Computed values

K2SiH6 (P-3m1)
functional: PET-OMat-S+D3(BJ) (machine-learned potential)
bulk modulus: 24 GPa